Calculated properties

| formula | space group | case | method | remark | result |
|---|---|---|---|---|---|
| stannous sulfate (0 0 1) surface | P1̄ | terminated by half a layer of O over S, from the bulk band edges | r2SCAN+rVV10 | - | ionization potential 6.6 eV |
| LaPS₄ | I4₁/acd | Cl dopant on a S site, 32g site at (0.1, 0.11, 0.0), under growth conditions most favorable to the defect | r2SCAN+rVV10 with HSE06 band edges | - | formation energy in the +1 charge state with the Fermi level at the valence band maximum -0.56 eV; formation energy in the 0 charge state with the Fermi level at the valence band maximum 1.39 eV; formation energy in the -1 charge state with the Fermi level at the valence band maximum 3.41 eV |
| scheelite-type rubidium perrhenate (1 0 1) surface | - | terminated by O over O, Re and O | r²SCAN | - | surface energy σ 0.3 J m-2 |
| sinoite (disilicon dinitride oxide) | - | Al dopant on a Si site | HSE | further charges may be stable | zero-phonon line for electron capture in charge state 0 5.83 eV; reorganization energy for electron capture by the q = 0 defect 1.06 eV; average phonon energy for electron capture in charge state 0 95 meV; lower bound on the Huang–Rhys factor S for electron capture in charge state 0 11.1; classical barrier for electron capture by multiphonon emission at a center of charge 0 5.36 eV; emission peak energy for radiative electron capture in charge state 0 4.77 eV |
| barium hexafluorostannate | R3̄ | Ni dopant on a Sn site, under the most favorable growth conditions for the defect | r2SCAN with HSE06 band edges | - | defect formation energy E^f for a mid-gap Fermi level 0.27 eV |
| BaCaMgF6 | P-31c | (10-11) surface, ending in F over F and Mg, from the bulk band edges | HSE | - | CBM depth below vacuum 0.9 eV |
| BaS2 | C2/c | As on S's site | HSE | - | (+1/0) thermodynamic transition level above the valence band edge 0.69 eV; (+1/0) thermodynamic transition level below the conduction band edge 2.02 eV; (0/-1) thermodynamic transition level above the valence band edge 1.53 eV; (0/-1) thermodynamic transition level below the conduction band edge 1.18 eV |
| Ca₂MnHfO₆ (0 0 1) surface | P2₁/c | terminated by Ca₂O₂ over 2 O and, on the other side, terminated by 2 O over MnHf | r2SCAN+U | - | avg. surface energy γs 1.41 J m-2; ESS − EV (filled surface states) 1.20 eV; bulk CBM minus lowest unoccupied surface-state energy 0.19 eV; mean direction-averaged surface stress (tensile positive) 1.0 N/m |
| BeAl2SiN4 | I-42m | C on N's site | r2SCAN with HSE06 band edges | - | free-to-bound emission linewidth at room temperature (electron capture in charge state 0) 0.62 eV |
| holmium tantalate | C2/c | N dopant on an O site, Wyckoff site 8f, x = 0.24, y = 0.47, z = 0.21 | r2SCAN with HSE06 band edges | - | N_unpaired (q = +3) 0.00; N_unpaired (q = +2) 1; N_unpaired (q = +1) 0.00; N_unpaired (q = 0) 1; N_unpaired (q = -1) 0.00 |
| calcium magnesium silicide | Pnma | La dopant on a Ca site, under the most favorable growth conditions for the defect | r2SCAN with HSE06 band edges | - | formation energy in the +1 charge state with the Fermi level at the valence band maximum 0.06 eV; formation energy in the 0 charge state with the Fermi level at the valence band maximum 0.34 eV |
| PtIn2 | Fm-3m | (100) surface, ending in half a plane of Pt over 2 In | r²SCAN | - | tensile surface stress τ averaged over in-plane directions 0.3 N/m |